Simulation summary

| Crystal | Space group | System | Functional | Remark | Result |
|---|---|---|---|---|---|
| SnO₂ in the amorphous state | - | one triplet O2 molecule, at one cell's lowest site, centred 2.3 Å from the nearest atom of the undisturbed glass, closest contact O to O 2.39 Å | rev-vdW-DF2 on r2SCAN+rVV10 geometries | not checked against measurements; a learned potential made the glass; the search can miss sites where the gas takes an electron or reacts | E_sol (vs. free gas, < 0 if bound) 0.76 eV |
| Ta₄N₃ (tantalum nitride) | I4/mmm, no. 139 | Cd incorporated on the Ta sublattice (Cd(Ta)), vacancy-ordered rock-salt structure, the lowest of the inequivalent sites | RPBE on r2SCAN geometries | not checked against measurements | solution energy of Cd relative to bulk Cd and bulk Ta 2.97 eV |
| Zr₂Al₂O₇ in the amorphous state | - | one Kr atom, at one cell's lowest site, centred 2.4 Å from the nearest atom of the undisturbed glass, closest contact Kr to O 2.73 Å | PBE0-D3(BJ) on r2SCAN+rVV10 geometries | not checked against measurements; a learned potential made the glass; bonds of the glass change | E_sol (vs. free gas, < 0 if bound) 1.51 eV |
| amorphous MgAl2O4 | - | one H2 molecule, at one cell's lowest site, centred 2.46 Å from the nearest atom of the undisturbed glass, closest contact H to O 2.40 Å | rev-vdW-DF2 on r2SCAN+rVV10 geometries | not checked against measurements; a learned potential made the glass | E_sol (vs. free gas, < 0 if bound) 0.28 eV |
| NbN | P-6m2 | Mn on N's site | PBEsol on r2SCAN geometries | not checked against measurements | dissolution energy of Mn with bulk Mn and N₂ as reference states 7.31 eV |
| MoC | P-6m2 | interstitial In | optB86b-vdW on r2SCAN geometries | not checked against measurements; it pushes an atom of C off its site | dissolution energy of In, referenced to bulk In 11.88 eV |
| interstitial Rh in borosilicate glass at 4 B : 15 Si | - | charge +3, Fermi level at mid-gap, mean over cells' lowest sites | PBEsol on r2SCAN geometries | not checked against measurements; the glass is a bond-switching model | E_sol (ref. bulk Rh) 10.90 eV; incorporation energy relative to an isolated Rh atom 4.22 eV |
| VN | P-6m2 | interstitial In | r2SCAN | not checked against measurements; a structure wasn't relaxed in its final electronic state; it pushes an atom of V off its site | dissolution energy of In, referenced to bulk In 15.66 eV |
| an extra La atom in amorphous Si4O5N2 | - | charge +3, Fermi level at mid-gap, mean over cells' lowest sites | PBEsol on r2SCAN geometries | not checked against measurements; a learned potential made the glass | E_sol (ref. bulk La) 0.14 eV; incorporation energy relative to an isolated La atom -4.60 eV |
| intermetallic Ni₂Al₃ | P3̄m1, no. 164 | Zr incorporated on the Ni sublattice (Zr(Ni)), rich limits set by the pure elements or spontaneous vacancies, ignoring other compounds | RPBE on r2SCAN geometries | not checked against measurements | defect formation energy of dissolved Zr, Ni-rich chemical potentials, bulk Zr reference 2.49 eV; defect formation energy of dissolved Zr, Al-rich chemical potentials, bulk Zr reference 1.00 eV |
| RuTi | Pm-3m | Re on Ru's site | r2SCAN | not checked against measurements | solution energy of Re relative to bulk Re and bulk Ru 0.50 eV |
| TiSi (titanium silicide) | Pnma, no. 62 | Hf incorporated on the Ti sublattice (Hf(Ti)) | PBEsol on r2SCAN geometries | not checked against measurements | solution energy of Hf relative to bulk Hf and bulk Ti 0.10 eV |
| ZrSi2 | Cmcm | interstitial Fe | r2SCAN | not checked against measurements | dissolution energy of Fe, referenced to bulk Fe -0.67 eV |
| V2N | P-31m | interstitial Ge | optB86b-vdW on r2SCAN geometries | not checked against measurements | dissolution energy of Ge, referenced to bulk Ge 4.70 eV |
| amorphous Al₂SiO₅ with one added Mo atom | - | charge +3, Fermi level at mid-gap, mean over cells' lowest sites | PBEsol on r2SCAN geometries | not checked against measurements; a learned potential made the glass | E_sol (ref. bulk Mo) 3.90 eV; incorporation energy relative to an isolated Mo atom -3.21 eV |
| MoSi₂ (molybdenum silicide) | I4/mmm, no. 139 | Cl interstitial (Clᵢ), most stable site, Cl taken from Cl2 gas | PBEsol on rescaled r2SCAN geometries | not checked against measurements | E_sol (no ZPE) 7.55 eV; energy of dissolution (r2SCAN ZPVE included) 7.60 eV |
| intermetallic PtAl₂ | Fm3̄m, no. 225 | N interstitial (Nᵢ), most stable site, N taken from NH3 with release of H2 | RPBE on rescaled r2SCAN geometries | not checked against measurements; the lowest interstitial has a host atom off its site, which may take a high barrier to reach; in the undisturbed crystal it would dissolve less, bind to vacancies much more strongly and perhaps move faster | E_sol (no ZPE) 1.72 eV; energy of dissolution (r2SCAN ZPVE included) 1.30 eV |
| intermetallic NiAl | Pm3̄m, no. 221 | Cr incorporated on the Ni sublattice (Cr(Ni)) | optB86b-vdW on r2SCAN geometries | not checked against measurements | solution energy of Cr relative to bulk Cr and bulk Ni 1.83 eV |
| RuSi (ruthenium silicide) | Pm3̄m, no. 221 | Ir incorporated on the Si sublattice (Ir(Si)) | PBEsol on r2SCAN geometries | not checked against measurements | solution energy of Ir relative to bulk Ir and bulk Si 3.12 eV |
| IrO₂ (iridium oxide) | P4₂/mnm, no. 136 | Si interstitial (Siᵢ) | optB86b-vdW on r2SCAN geometries | not checked against measurements | dissolution energy of Si, referenced to bulk Si 0.92 eV |
| Ni₂Si (nickel silicide) | Pnma, no. 62 | Cu incorporated on the Si sublattice (Cu(Si)) | RPBE on r2SCAN geometries | not checked against measurements | solution energy of Cu relative to bulk Cu and bulk Si 1.27 eV |
| W | Im3̄m, no. 229 | Cd at a substitutional site (Cd(W)) | r2SCAN | not checked against measurements | dissolution energy of Cd, referenced to bulk Cd 2.38 eV |
| Ti₂AlN (titanium aluminum nitride) | P6₃/mmc, no. 194 | one B atom captured by the N monovacancy, B next to 6 Ti, including the vacancy's formation, B taken from α-rhombohedral B, removed N referred to the pure element | r2SCAN+rVV10 on rescaled r2SCAN geometries | not checked against measurements | E_sol (no ZPE) 3.13 eV |
| WN | Pm-3m | Ga on N's site | r2SCAN | not checked against measurements | dissolution energy of Ga with bulk Ga and N₂ as reference states 3.59 eV |
| Mo₃Si (molybdenum silicide) | Pm3̄n, no. 223 | Pd incorporated on the Si sublattice (Pd(Si)), rich limits set by the pure elements or spontaneous vacancies, ignoring other compounds | RPBE on r2SCAN geometries | not checked against measurements | defect formation energy of dissolved Pd, Mo-rich chemical potentials, bulk Pd reference 0.19 eV; defect formation energy of dissolved Pd, Si-rich chemical potentials, bulk Pd reference 1.42 eV |
| W₂C (tungsten carbide) | P3̄1m, no. 162 | Zn incorporated on the C sublattice (Zn(C)), the lowest of the inequivalent sites, rich limits set by the pure elements or spontaneous vacancies, ignoring other compounds | r2SCAN | not checked against measurements | defect formation energy of dissolved Zn, W-rich chemical potentials, bulk Zn reference 4.24 eV; defect formation energy of dissolved Zn, C-rich chemical potentials, bulk Zn reference 4.32 eV |
| Nb2N | P-31m | F trapped at a vacancy of N, the lowest of the inequivalent N sites, F next to 6 Nb, including the vacancy's formation, F taken from HF with release of H2, removed N referred to the pure element | r2SCAN | not checked against measurements | E_sol (no ZPE) 4.67 eV; ZPE-corrected solution energy 4.60 eV |
| Ir_i in Si-rich a-SiN:H with 13 at.% H | - | charge +1, Fermi level at mid-gap, mean over cells' lowest sites | PBEsol on r2SCAN geometries | not checked against measurements; the glass is a bond-switching model; the glass settled further in some cells | E_sol (ref. bulk Ir) 0.76 eV; incorporation energy relative to an isolated Ir atom -7.62 eV |
| TiSi₂ (titanium silicide) | Fddd, no. 70 | one Ar atom captured by the Ti monovacancy, Ar next to 4 Ti and 10 Si, one Si atom moved from its own site to a site of Ti, including the vacancy's formation, Ar taken from Ar gas, removed Ti referred to the pure element | r2SCAN | not checked against measurements | E_sol (no ZPE) 9.63 eV; ZPE-corrected solution energy 9.67 eV |
| ZrC (zirconium carbide) | Fm3̄m, no. 225 | Sb incorporated on the Zr sublattice (Sb(Zr)) | RPBE on r2SCAN geometries | not checked against measurements | solution energy of Sb relative to bulk Sb and bulk Zr 6.43 eV |
| an extra Co atom in amorphous Zn2SiO4 | - | charge +1, Fermi level at mid-gap, mean over cells' lowest sites | DD-PBE0 on r2SCAN geometries | not checked against measurements; a learned potential made the glass; charge or spin leaves the guest in some cells; an electronic state is unsure | incorporation energy relative to an isolated Co atom -3.80 eV |
| an extra Ti atom in porous organosilicate glass (SiCOH) with two methyl groups to three Si | - | charge +1, Fermi level at mid-gap, mean over cells' lowest sites | DD-PBE0 on r2SCAN geometries | not checked against measurements; the glass is a bond-switching model | incorporation energy relative to an isolated Ti atom -3.12 eV |